rhombohedral Y$_{2}$MnSnO$_{6}$ [R3], neutral V$_{\mathrm{Sn}}$, 40 atoms per supercell | r²SCAN | net spin moment of the cell: 16 μB | largest spin moment on one atom: 4.082 μB
MgMoN2 [P63/mmc], Au substituting for Mg, 1 in 8 | PBEsol (remark: doubtful) | net spin moment of the cell: 0.390 μB | largest spin moment on one atom: 0.119 μB
rhombohedral Al$_{5}$P$_{3}$AsSb [R3m], Ge$_{\mathrm{As}}$, 1 of 4 replaced | vdW-DF-cx (remark: doubtful: the moment doesn't fit the electron count, so bands are partly filled on this k-mesh) | net spin moment of the cell: 0.556 μB | largest spin moment on one atom: 0.046 μB
monoclinic fergusonite lutetium orthoniobate, P$_{\mathrm{O}}$ (4-fold site), doped with 12.5% phosphorus | r²SCAN | net spin moment of the cell: 1 μB | largest spin moment on one atom: 0.449 μB
Ba3MnSn2O9 [P-3m1], neutral Mn-on-Sn antisite, 30-atom cell | LDA+U (remark: doubtful: the moment doesn't fit the electron count, so bands are partly filled on this k-mesh) | net spin moment of the cell: 9.224 μB | largest spin moment on one atom: 3.154 μB
Bi$_{2}$O$_{2}$ClBr, neutral V$_{\mathrm{Br}}$ in a sheet, biaxial strain ε$_{∥}$ = -2%, cell size 24 atoms | HSE06 (remark: doubtful) | net spin moment of the cell: 0.000 μB | largest spin moment on one atom: 0.000 μB
Al2PAs [R3m], neutral As vacancy (site 1 of 4), 48-atom cell | r²SCAN | net spin moment of the cell: 1 μB | largest spin moment on one atom: 0.086 μB
rhombohedral YTl$_{2}$GaI$_{6}$ [R3], neutral Y$_{\mathrm{Tl}}$ (site 1 of 2), 30 atoms per supercell | vdW-DF-cx | net spin moment of the cell: 2 μB | largest spin moment on one atom: 0.498 μB
orthorhombic BaSc$_{2}$ZrO$_{6}$ [Pmn2$_{1}$], Y$_{\mathrm{Ba}}$, 1 of 4 replaced | SCAN+rVV10 | net spin moment of the cell: 1 μB | largest spin moment on one atom: 0.362 μB
double perovskite Cs2NaSbCl6 [Fm-3m, no. 225], neutral missing Cl atom, 40 atoms per supercell | LDA | net spin moment of the cell: 1 μB | largest spin moment on one atom: 0.674 μB
monoclinic Ga$_{3}$Al$_{5}$As$_{8}$ [Pm], neutral V$_{\mathrm{Al}}$ (site 3 of 5), 32 atoms per supercell | rSCAN (remark: doubtful: the moment doesn't fit the electron count, so bands are partly filled on this k-mesh) | net spin moment of the cell: 1.359 μB | largest spin moment on one atom: 0.185 μB
Na4FeO3 [Cc], neutral Na vacancy (site 4 of 4), 32-atom cell | optB88-vdW | net spin moment of the cell: 15 μB | largest spin moment on one atom: 3.284 μB